First-principles data

| formula | symmetry | case | method | mean distance to the nearest neighbour [Å] | distance between the film's outermost nuclei [Å] | shortest distance between two atoms [Å] |
|---|---|---|---|---|---|---|
| (110) La4RuAu surface | C2/c | 13.9 Å film | r2SCAN meta-GGA | 2.927 | 12.41 | 2.741 |
| (10-10) Ca3Au2AgIn3 surface | P-62m | 6.8 Å film | r2SCAN meta-GGA | 2.925 | 5.295 | 2.853 |